Formula, System, Functional, Remark, "log₁₀(k0/s⁻¹) at 25 °C, with the zero-point term absorbed into the prefactor k0", "Common logarithm of the rate constant in s⁻¹ at T = 400 °C, given a molecule neighboring the bond", "Decadic logarithm of the rate in s⁻¹, normalised per bond, with the dissolved molecules in equilibrium with 1 bar of gas at 400 °C", "log₁₀(k0/s⁻¹) at 400 °C, with the zero-point term absorbed into the prefactor k0", "Common logarithm of the rate constant in s⁻¹ at T = 900 °C, given a molecule neighboring the bond", "Decadic logarithm of the rate in s⁻¹, normalised per bond, with the dissolved molecules in equilibrium with 1 bar of gas at 900 °C"
hydrogenated a-SiCN containing 39 atom % H (Si36N22C28H54 supercell), "reaction Si-H + NH3 → Si-NH2 + H2 of one molecule with one Si-H bond, at one Si–H bond of length 1.49 Å chosen for a low saddle-point energy, with nearest neighbours 1 H, 1 N and 2 C for the attacked atom and 1 Si for the leaving atom", transition-state theory on r²SCAN+rVV10, not checked against measurements; the glass is a bond-switching model; the highest of 2 saddles; no tunnelling or back reaction, 12.1, -0.4, -3.3, 12.0, 4.8, 0.4